{"compound": "RbSeO₃F", "space_group": "Pnma", "method": "r²SCAN", "field gradient Vzz (Rb) [×10²¹ V/m²]": -1.42, "field gradient's asymmetry (Rb)": 0.43, "quadrupole coupling size (Rb) [MHz]": 4.59, "highest NQR line (Rb) [MHz]": 2.37, "field gradient Vzz (Se) [×10²¹ V/m²]": 20.6, "field gradient's asymmetry (Se)": 0.03}
{"compound": "Fe3IrAl4", "space_group": "Pmmm", "method": "r²SCAN", "states at Fermi level with spin-orbit coupling [per eV per atom]": 0.53, "cohesive energy with spin-orbit coupling [eV/atom]": 4.71}
{"compound": "Sr4SbP2", "space_group": "I-42d", "method": "r2SCAN+rVV10", "electrons per atom (filled shells, Sb 5s)": 1.8, "band centre from the Fermi level (filled shells, Sb 5s) [eV]": -7.96, "electrons per atom (filled shells, Sb 5p)": 4.7, "band centre from the Fermi level (filled shells, Sb 5p) [eV]": -0.98, "electrons per atom (filled shells, P 3p)": 4.8, "band centre from the Fermi level (filled shells, P 3p) [eV]": -0.91}
{"compound": "Hf2Pd9Bi", "space_group": "P4/mmm", "method": "r²SCAN", "nearest neighbours (Hf–Pd) [Å]": 2.78, "nearest neighbours (Pd–Pd) [Å]": 2.79, "nearest neighbours (Pd–Bi) [Å]": 2.84}